## In-Ga-Zn oxide (amorphous, 2:3:1 metal atomic ratio), Ga atom (with a share of the trapped electrons; neighbours O at 1.91, 1.98, 1.98 and 2.03 Å; nearest metal In at 2.83 Å; 3.22 Å from the defect) at interstitial H (charge -1; as a hydroxyl; nearest metals Ga at 2.5 Å, Ga at 2.6 Å, Ga at 2.6 Å, In at 2.9 Å and In at 2.9 Å)
DFT-r2SCAN results
remark: not checked against measurements; a learned potential made the glass; it may ionize in a larger cell; metals trap two of the electrons, and in HSE06 such forms are almost never as stable as charge +1; without the cell's charged background, about 0.2 eV higher per unit of positive charge; with the core hole its sign may differ
initial-state Ga 1s binding-energy shift (relative to its element's mean in the defect-free film): 0.18 eV
initial-state Ga 1s binding-energy shift (relative to the same atom without the defect): 0.01 eV

## cyclo[CCH2CHCHCHCHCHCH] adsorbed on Al-terminated θ-CuAl2(001)
rev-vdW-DF2 results
remark: this method missed its lab check
formation energy (against CH4(g) and H2(g)): 8.51 eV

## α-cristobalite SiO2(101) with 4.9 F atoms per nm², ligand transfer F* + HI → I* + HF, which hands I to a top Si atom (originally bonded to 3 O and 1 F), surface unit cell of 1.63 nm²
transition-state theory on r2SCAN+rVV10 results
remark: this method missed its lab check on barriers
log10 of the rate of crossing the barrier in s⁻¹ (from the gas at 1 Torr, per free site, 150 °C): -18.0
log10 of the rate of crossing the barrier in s⁻¹ (from the gas at 1 Torr, per free site, 250 °C): -14.1
log10 of the rate of crossing the barrier in s⁻¹ (from the gas at 1 Torr, per free site, 350 °C): -11.4
log10 of the rate constant of crossing the barrier in s⁻¹ (from the adsorbed state, 150 °C): -11.2
log10 of the rate constant of crossing the barrier in s⁻¹ (from the adsorbed state, 250 °C): -6.9
log10 of the rate constant of crossing the barrier in s⁻¹ (from the adsorbed state, 350 °C): -3.9

## SeBr⁺ formation from gas-phase SeHBr (e⁻ + SeHBr → SeBr⁺ + H + 2e⁻)
ωB97M-V//ωB97X-D3(BJ) results
remark: not checked against measurements
thermochemical threshold energy at 0 K: 12.08 eV

## gaseous Ti(NH2)2(NMe2)⁻, singlet, anion of: diamido(dimethylamido)titanium
ωB97X-D3(BJ) results
remark: a ground state's spin is unsure; the ion is at best metastable
zero-point energy: 3.450 eV

## initially bare bixbyite-type Y2O3(111) after O → 2 Cl exchange at 0.5 O sites per nm², surface unit cell of 1.94 nm²
r2SCAN+rVV10 results
number of broken back bonds in the cell: 0.0

## bulk solid phase of ZnF2 (P42/mnm), etch reaction ZnF2(s) + TMEDA(g) → ZnF2(TMEDA)(g) (TMEDA = tetramethylethylenediamine)
RPBE//r2SCAN+rVV10 results
remark: only r2SCAN+rVV10 has a lab check's verdict
overall reaction energy per atom removed: 0.19 eV

## hydroxylated m-HfO2(-111) slab with 2.3 singly coordinated and 2.3 bridge-bonded OH groups per nm² of surface, Cl atom (bonded to Ta; Cl-Ta 2.32 Å; one of 2 alike) of intact adsorbed TaCl5, adsorbed at a surface density of 0.76 × 10¹⁴ per cm²
HSE06 ΔSCF on r2SCAN+rVV10 geometries results
remark: not checked against measurements; a bond of the surface opens
core-level Cl 2p3/2 binding-energy shift (relative to Cl bonded to Ta in gaseous TaCl5, 2.32 Å from its heavy neighbour): -1.46 eV